{"formula": "bare rutile-phase TiO2(110) slab", "case": "etch step *OH + *OH → *O + H2O(g) (H2O forming from OH and a neighbouring OH; once the site has reacted with 2 HF), 1.15 nm² cell", "xc": "RPBE//r2SCAN+rVV10", "remark": "not checked against measurements; a better way to the gas may need less; sensitive to the slab's thickness; the initial surface may have a lower form", "maximum energy climb along the path through desorption, from any state to a later one [eV]": 1.10}
{"formula": "wz-GaN with a cation-site Y concentration of 8.33%", "case": "(0001) film at 0% biaxial strain, one quasi-random Ga44Y4N48 cell, uniform polarization reversal through the layered hexagonal structure", "xc": "PBEsol", "half the switched polarization along c [μC/cm²]": 127.0}
{"formula": "germanium-doped wurtzite AlN (12.5% of the cation sites) with 4.17% compensating cation vacancies", "case": "stress-free, one quasi-random Al40Ge6N48 cell, single domain", "xc": "PBEsol", "remark": "not checked against measurements", "elastic tensor component C11 [GPa]": 345, "elastic tensor component C12 [GPa]": 122, "elastic tensor component C13 [GPa]": 96, "elastic tensor component C33 [GPa]": 325, "elastic tensor component C44 [GPa]": 101}
{"formula": "gas-phase dissociation InCl2(OMe) → InCl(OMe) + Cl", "xc": "B2GP-PLYP-D3(BJ)//ωB97X-D3(BJ)", "remark": "not checked against measurements", "bond dissociation energy (BDE) at 0 K [eV]": 3.64}
{"formula": "a-HfO2/a-In3GaZn2O8 stack", "case": "O atom (bonded to 1 Zn at 2.03 Å and 3 In at 2.06 to 2.25 Å; 4.9 Å into the amorphous In3GaZn2O8 from the interface) in a stack", "xc": "HSE06 ΔSCF", "remark": "atoms' shifts narrowly missed their lab check; one small model of the interface", "O 1s chemical shift from the average binding energy in the bulk-like region of the amorphous In3GaZn2O8 [eV]": 0.25}
{"formula": "Ta(CH2) on the Al-terminated (110) surface of Al3Ta", "xc": "rev-vdW-DF2", "remark": "this method missed its lab check", "E_f [reference phases: Ta(s), CH4(g), H2(g)] [eV]": 2.36}
{"formula": "Ni substituting for Si at the asymmetric 104° grain boundary (2 -3 5)/(-1 0 -1) in MnP-type NiSi", "case": "lowest arrangement found, 3.16 antisite atoms per nm²", "xc": "r2SCAN + Landauer transport", "remark": "this method missed its lab check on pure metals' clean boundaries; includes any change in the boundary's own structure; a lower structure may exist; may not be converged", "impurity-induced excess boundary resistance (resistance × area) [fΩ m²]": -0.124}
{"formula": "bare TiN(100) surface", "case": "inhibitor layer of pyridine (bound by pyridine → C5H4N* + ½ H2), 1.78 nm² cell", "xc": "r2SCAN+rVV10", "remark": "this method missed its lab check on layers' densities and losses; its electronic state is in doubt", "saturation coverage, until sites run out or further molecules gain over 0.5 eV less than the first [molecules per nm²]": 4.5}
{"formula": "YCu2Si2", "sg": "I4/mmm", "case": "r2SCAN structure", "xc": "r2SCAN + SOC", "ρλ along the a axis at constant λ [×10⁻¹⁶ Ω m²]": 17.2, "(ρ₀λ)_c, constant mean free path [×10⁻¹⁶ Ω m²]": 14.2, "resistivity scaling figure of merit ρλ (constant-λ approximation, from orientation-averaged σ) [×10⁻¹⁶ Ω m²]": 16.0}
{"formula": "surface step Al(Me-amd)(C2H5)2(ads) → Al(Me-amd)(C2H5)(ads) + C2H5(ads) on the Al/Rh termination of RhAl(110)", "case": "Me-amd: N,N'-dimethylacetamidinate", "xc": "harmonic transition-state theory on r2SCAN+rVV10//rev-vdW-DF2", "remark": "the same calculation in rev-vdW-DF2 missed its lab check on barriers", "lg(k_fwd/s⁻¹) at 200 °C": 10.4, "lg(k_fwd/s⁻¹) at 300 °C": 10.9, "lg(k_fwd/s⁻¹) at 400 °C": 11.2, "log10(k_rev/s⁻¹) at 300 °C, per site at unit coverages": 7.2, "log₁₀ of the surface reaction probability per collision from the gas phase at 300 °C": 0.0}
{"formula": "pre-reaction complex in the gas-phase reaction of Si(OCH3)3(CH2CH2CH3) with cyclo[OSiH2OSiH2OSiH2OSiH2] to give Si(OCH3)2(CH2CH2CH3)(OSiH2OSiH2OSiH2OSiH2OCH3)", "case": "singlet; second reactant: a molecular model of a siloxane ring of four Si; surface modeled: silica", "xc": "ωB97X-D3(BJ)", "ΔS(298 K, 1 bar) relative to separated reactants [J/(mol K)]": -209.3, "Hirshfeld charge of the first reactant fragment [e]": 0.14}
{"formula": "HfO2 (polar orthorhombic Pca2₁) doped with Fe on 18.8% of the cation sublattice and charge-balanced by vacancies on 4.69% of O sites", "case": "stress-free, one quasi-random Hf26Fe6O61 cell, uniform polarization reversal with oxygen crossing the cation planes, through Pbcm", "xc": "LDA", "remark": "not checked against measurements; an electronic state is unsure", "energy barrier for polarization reversal [meV per formula unit]": 153.0, "end-point energy difference of the switching path (final minus initial) at fixed dopant arrangement [meV per formula unit]": 10.6}